Calculations on LaHg2 (P6/mmm) with r²SCAN yield an electronic density of states near the Fermi level (within about 0.2 eV) of 0.742 states/eV per atom and an average Fermi velocity of 5.036 10⁵ m/s.
Calculations on trigonal RuRhCo2 (P3m1, trigonal) ((0001) in-plane biaxial strain of +1.5%, no out-of-plane cell relaxation) with LDA yield an electronic density of states near the Fermi level (within about 0.2 eV) of 1.082 states/eV per atom, an average Fermi velocity of 3.586 10⁵ m/s, a spin polarization near E_F of -4.73 %, a highest spin magnetic moment among all atomic sites of 1.510 Bohr magnetons, a total energy per atom referenced to zero strain of 11.00 meV/atom and a ⟨σ_∥⟩ (tension positive) of 9.875 GPa.
With PBE, we obtain for cubic niobium phosphide (NbP) (Fm-3m, cubic) an electronic density of states near the Fermi level (within about 0.2 eV) of 0.744 states/eV per atom, an average Fermi velocity of 6.767 10⁵ m/s, a G_VRH of 79.16 GPa, a Young's modulus E in the Hill approximation of 205.8 GPa, an elastic stiffness constant C11 of 405.7 GPa and an elastic stiffness constant C12 of 54.28 GPa.
Calculations on tetragonal CdSnTe2 (P4mm, tetragonal) with rev-vdW-DF2 yield an electronic density of states near the Fermi level (within about 0.2 eV) of 0.396 states/eV per atom and an average Fermi velocity of 4.609 10⁵ m/s.
With PBEsol, we obtain for tetragonal Ag3Au5 (I4/mmm, tetragonal) (+1% (110) biaxial strain) (remark: doubtful: the k-mesh, or the interpolation on it, may be too coarse) an electronic density of states near the Fermi level (within about 0.2 eV) of 0.272 states/eV per atom.
With PBE, we obtain for alpha-tungsten diphosphide (sheared by +4.5% between the [010] and [001] axes) an electronic density of states near the Fermi level (within about 0.2 eV) of 0.286 states/eV per atom, a total energy per atom referenced to zero strain of 7.119 meV/atom and a shearing stress of 3.370 GPa.
Calculations on orthorhombic nickel germanide (sheared by +4.5% between the [001] and [100] axes) with LDA yield an electronic density of states near the Fermi level (within about 0.2 eV) of 0.307 states/eV per atom.
With PBEsol, we obtain for a two-dimensional (2D) nanosheet of WHfS3Se (in the WMoS3Se lattice) an electronic density of states near the Fermi level (within about 0.2 eV) of 0.490 states/eV per atom.